{"formula": "reconstructed m-HfO2(001) (initially bare) with 2.8 per nm² of O→2 Cl substitutions", "case": "recoil ejection of HfCl2 from the surface, single trajectory, E_recoil = 11.56 eV, HfCl2 with its bridging ligands kicked collectively along the outward normal, 3 Hf–O + 2 Cl–Hf bonds to the surface, Hf depth 2.27 Å below the top atom, cell area 1.06 nm², 0 K, leaving fragment = kicked atoms + ligands still attached − any lost", "xc": "r2SCAN molecular dynamics", "remark": "may be off, as the trajectory didn't conserve energy well", "force pulling the departing fragment back at t = 20.04 fs [eV/Å]": 5.50, "force pulling the departing fragment back at t = 38.04 fs [eV/Å]": 6.12, "force pulling the departing fragment back at t = 62.04 fs [eV/Å]": 4.13, "force pulling the departing fragment back at t = 92.04 fs [eV/Å]": 2.96, "force pulling the departing fragment back at t = 131.04 fs [eV/Å]": 1.95, "force pulling the departing fragment back at t = 182.04 fs [eV/Å]": 1.39}